First-principles data

* Ta3Te2 (001) surface (space group No. 139), slab: large: r²SCAN E_ads(H) from r2SCAN 0.38 eV
* Mo (molybdenum) (space group No. 229), (110) slab: r²SCAN E_ads(H) from r2SCAN -0.79 eV, DFT-r2SCAN OH adsorption energy -1.396 eV, r2SCAN adsorption energy of H relative to that of OH 0.60 eV
* Ti2CaN3 (10-12) surface (space group No. 164): r²SCAN E_ads(H) from r2SCAN -0.20 eV, DFT-r2SCAN CH3 adsorption energy 0.79 eV, r2SCAN adsorption energy of H relative to that of CH3 -0.99 eV
* GaTi2Si3 (space group No. 38): r²SCAN E_ads(H) from r2SCAN -0.32 eV, DFT-r2SCAN OH adsorption energy -1.438 eV, r2SCAN adsorption energy of H relative to that of OH 1.11 eV